First-principles data

[r2SCAN+rVV10] bare Cu(111), bis(cyclopentadienyl)dimethylhafnium adsorbed on a full inhibitor layer of aniline (bound by aniline → C6H6N* + ½ H2; 5.4 per nm²), 1.48 nm² cell: shortest distance from the molecule's H to an inhibitor's H = 2.21 Å, height of the precursor's Hf above the undisturbed layer's top heavy atom = 4.3 Å, net Bader charge of the adsorbed molecule = 0.00 e